Computed values

PET-MAD-S 1.6 (machine-learned potential) predicts that orthorhombic ordered InSe0.5S0.5 (Pmn21) has an energy relative to the composition-weighted average of InS and InSe in their Pnnm forms of 6.459 meV per atom.